First-principles data

Crystal	System	Theory	Remark	BE(Al 2p3/2) relative to E<sub>vac</sub> of the surface prior to adsorption (single-line experimental calibration) [eV]
chlorinated α-Al<sub>2</sub>O<sub>3</sub>(0001), with 5.1 terminal Cl and 5.1 bridging OH per nm²	surface Al atom (bonded to 3 O and Cl, and to O of the adsorbate; 1.8 Å below the adsorbate-free surface's top heavy atom) beside the adsorbed product of the step O-H* + AlMe2(OiPr) → O-AlMe(OiPr)* + CH4, θ = 0.73 nm⁻²	HSE06 ΔSCF on r²SCAN+rVV10 geometries	its lab check passed, but had no case like this; its calibration, in a metal, may not carry over; the product may have lower forms	81.69
clean AlN(10-10) slab	surface Al atom (bonded to 3 N, and to Xe of the adsorbate; 0.1 Å below the adsorbate-free surface's top heavy atom) beside reacted XeF2 (split into Xe (on Al) and 2 × F (on Al)), θ = 1.08 nm⁻²	r²SCAN ΔSCF on r²SCAN+rVV10 geometries	its lab check passed, but had no case like this; its calibration, in a metal, may not carry over; other products may be lower	78.20